## NaLaSe2 [C2/m]
r2SCAN meta-GGA results
clamped-ion permittivity ε_∞ computed with the r2SCAN functional: 5.64

## Li4Sr4Ga3AlN8 [P1]
r2SCAN meta-GGA results
clamped-ion permittivity ε_∞ computed with the r2SCAN functional: 5.43

## WSi2N4 [R3m]
r2SCAN meta-GGA results
clamped-ion permittivity ε_∞ computed with the r2SCAN functional: 6.50

## Ag2ZnSiS4 [I-4]
r2SCAN meta-GGA results
clamped-ion permittivity ε_∞ computed with the r2SCAN functional: 5.88